Computed values

Crystal, Space group, Method, Result
AlGa₄P₂Sb₃, R3m, PW91, volume per atom 26.6 Å³/atom
FeRuTi₂O₆, R3, CHGNet 0.3.0 (machine-learned potential), lowest ω_opt(Γ) (< 0 if imaginary) 73.01 cm-1